DFT results

Within RPBE//r2SCAN+rVV10, the reaction H2(g) → H* + H* (dissociative adsorption; H goes to the Al rest atom and H to the Al adatom) at an adatom and the nearest rest atom (bare Al and bare Al) on clean (0001) face of AlN in the (2×2) aluminum-adatom phase (lateral cell size 1.00 nm²) (remark: r2SCAN+rVV10 missed its lab check on barriers) is found to have an intrinsic activation energy (adsorbed state to transition state) of 0.10 eV, an energy of the transition state with respect to the infinitely separated reactants of 0.08 eV and a reverse activation energy of 1.16 eV.
The point defect P_O in magnesium oxide (charge +2, spin 1/2, about C2 symmetry, nucleus: Mg with 5 O at 1.93 to 2.18 Å and 1 P at 2.41 Å, 2.41 Å from the atom with the most spin, mean of 2 alike) was studied in DD-PBE0 on HSE06 geometries (remark: this charge is never the stable one), where its ²⁵Mg NQCC equals -3.77 MHz and its atomic spin population (Voronoi partitioning) equals 0.070 electrons.
COOH adsorbed on Ru(0001) precovered with 1.3 (EtCp) per nm² (1.59 nm² cell) was studied in r2SCAN+rVV10//rev-vdW-DF2 (remark: the same calculation in rev-vdW-DF2 missed its lab check on clean surfaces; the clean surface's cell may differ in width), where its ΔΔE_ads vs. clean surface (positive = weaker binding) equals -0.16 eV.
W at the Σ5 (210)[001] symmetric tilt grain boundary in fcc Cu (Cu-site substitution, solute areal density 1.17 nm⁻²) was studied in PBEsol + Landauer transport (remark: the same calculation in r2SCAN missed its lab check on pure metals' clean boundaries; may not be converged), where its RA_doped − RA_clean equals 0.33 fΩ m², its specific resistance equals 0.469 fΩ m², its ⟨R⟩, average electron reflection probability equals 35.2 % and its ballistic Landauer conductance per unit area equals 0.7509 ×10¹⁵ S/m².